Simulation summary

Crystal & Symmetry & System & Functional & Result \\
\hline
Ni$_3$C (nickel carbide) & #167 & - & DFT (LDA) & near-Fermi-level density of states (DOS, window half-width ≈ 0.2 eV) 0.646 states/eV per atom \\
L12 TiPt$_3$ & #221 & (1 1 1) facet, 9.0 Å film & DFT-r2SCAN & surface energy per unit area 1.87 J m⁻² \\
AgCuAl2 & P2/m & under +2.4% of biaxial strain in the (001) plane (on the ordered crystal's own axes) & PBE+D3(BJ) & near-Fermi-level density of states (DOS, window half-width ≈ 0.4 eV) 0.321 states/eV per atom \\
Ru$_2$Co$_3$Si$_5$ & #123 & (1 1 0) facet, 8.1 Å film & DFT-PBE & near-Fermi-level density of states (DOS, window half-width ≈ 0.2 eV) 0.504 states/eV per atom \\
GeBi$_2$S$_2$Te$_2$ & #160 & - & DFT (LDA) & frequency of the lowest Γ-point optical mode (negative values denote imaginary frequencies) 39.38 cm^-1 \\
ordered Hf$_{0.75}$Ti$_{0.25}$Se$_2$ & - & free-standing 2D crystal & DFT-HSE06 & E$_{vac}$ − E$_{CBM}$ 5.03 eV \\
B1 calcium sulfide & - & (0 0 1) facet, 8.5 Å film & HSE03 & ionisation energy 5.31 eV \\
Cu2TeSe & P-6m2 & (11-20) surface, 6.1 Å film & DFT-PBE & surface energy per unit area 0.27 J m⁻² \\